{"compound": "orthorhombic Co2YLa", "space_group": "Amm2, #38", "system": "(010)-oriented surface, 10.0 Å thin film", "method": "HSE", "workfunction [eV]": 3.05}
{"compound": "hexagonal NbSe2", "space_group": "P-6m2, #187", "method": "r2SCAN+D3(BJ)", "D(E) averaged from about 0.4 eV below to about 0.4 eV above E_F [states/eV per atom]": 0.724}
{"compound": "orthorhombic IrTa", "space_group": "Pmma, #51", "system": "(001)-oriented surface, 14.4 Å thin film", "method": "GGA-PBEsol", "surface energy [J m⁻²]": 2.76}
{"compound": "tetragonal ordered Hf0.2Zr0.8C", "space_group": "I4/mmm, #139", "system": "(110)-oriented surface, 7.0 Å thin film", "method": "HISS", "D(E) averaged from about 0.2 eV below to about 0.2 eV above E_F [states/eV per atom]": 0.061}